Calculated properties

| Formula | Space group | Method | Result |
|---|---|---|---|
| tetragonal CsAcTe₄ | P4/nbm | r²SCAN+rVV10 | nearest-neighbour Te–Te distance 2.79 angstrom; first-neighbor distance r(Ac–Te) 3.42 angstrom; first-neighbor distance r(Cs–Te) 3.93 angstrom |
| HfCrAl | Imma | r²SCAN | free-carrier plasma frequency 2.34 eV; v_F,rms 2.06 ×10⁵ m/s; interconnect figure of merit ρλ 20.5 ×10⁻¹⁶ Ω m²; minimum plasma energy ħω_p 2.22 eV; highest plasma frequency ω_p in any direction 2.46 eV; figure of merit ρλ along the optimal transport axis 18.0 ×10⁻¹⁶ Ω m² |